Ca2GaIr4Si3 in P-4m2, 193Ir Mössbauer spectrum by r2SCAN => average Mössbauer isomer shift (IS) referenced to iridium metal 0.74 mm/s
MgNp2Rb2S6 in C2/m by HSE06 => calculated band-gap energy 2.6 eV
C16H12FeN8 in C2/c by r2SCAN+rVV10 => Pugh's ratio B/G 3.21, longitudinal sound velocity 4.08 km/s, transverse wave speed cT 1.92 km/s, average sound velocity 2.16 km/s, Debye temperature TD 294 K, theoretical minimum κL 0.92 W/(m·K)
Ga2LaSc in Fm-3m by r2SCAN => plasma energy 4.20 eV, root-mean-square Fermi velocity 5.82 ×10⁵ m/s, product of electrical resistivity ρ and carrier mean free path λ 18.0 ×10⁻¹⁶ Ω m²
Al2CaNi4Y2 in C2/m by r2SCAN => elastic constant C44 56.2 GPa, elastic constant C55 33.2 GPa, elastic constant C66 26.7 GPa, elastic constant C15 -8.7 GPa, elastic constant C25 5.9 GPa, elastic constant C35 12.6 GPa
Cl6KNpSn in P-31c by r2SCAN+rVV10 => saturation magnetic polarisation Js 0.16 T
AsK2Mg2Sb in P4mm by r2SCAN+rVV10 => number of electrons in occupied 3p states per K atom 6.0, occupied K 3p band centre relative to the VBM -14.53 eV, number of electrons in occupied 5s states per Sb atom 1.8, occupied Sb 5s band centre relative to the VBM -8.43 eV, number of electrons in occupied 5p states per Sb atom 4.9, occupied Sb 5p band centre relative to the VBM -1.41 eV
C17H14O6S in P-1 by r2SCAN+rVV10 => electron effective mass mn* (density of states) 5.2 mₑ, conduction band effective density of states Nc at room temperature 3e+20 cm^-3, energy separation to the next conduction band 0.46 eV, effective mass of holes 12 mₑ, hole density-of-states effective mass 9.3 mₑ, valence-band effective DOS at room temperature 7.1e+20 cm^-3
TiCoIrPt in Pmmm by r2SCAN => average imaginary part of the interband relative permittivity (800–2500 nm) 34
P2S6Ti in Fdd2 by r2SCAN+rVV10 => principal EFG component Vzz at the Ti site -1.76 ×10²¹ V/m², η of the EFG at Ti 0.22, magnitude of the Ti quadrupole coupling constant 10.5 MHz, highest-frequency Ti NQR line 2.24 MHz, principal EFG component Vzz at the P site -0.43 ×10²¹ V/m², η of the EFG at P 0.58
YSc3Zn2 in Pmc21 by r2SCAN => elastic constant C44 38.4 GPa, elastic constant C55 55.6 GPa, elastic constant C66 48.4 GPa
AgCa2Rh in P4/mmm by r2SCAN => resistivity × MFP, worst axis 23.9 ×10⁻¹⁶ Ω m²
Hf7B6C3 in Cmmm by r2SCAN => number of electrons in occupied 5d states per Hf atom 2.9, number of electrons in occupied 2p states per B atom 2.5, number of electrons in occupied 2p states per C atom 3.4, occupied C 2p band center relative to the Fermi level -3.27 eV
MgSiY in P-62m by r2SCAN => saturation magnetic polarisation Js 0.16 T, spin polarisation P(EF) 6 %
AgAs3La2Pd4 in P-4m2 by r2SCAN => average imaginary part of the interband relative permittivity (800–2500 nm) 25
Bi2CeNpO8 in P-1 by r2SCAN shifted to the HSE06 gap => calculated absorption onset energy minus bandgap 0.14 eV, direct optical absorption onset E_onset at 10 μm⁻¹ 2.74 eV, absorption coefficient at 589 nm from direct transitions 0.00 per μm, limiting efficiency of a 0.5-micrometre-thick solar cell based on the direct absorption spectrum 18.7 %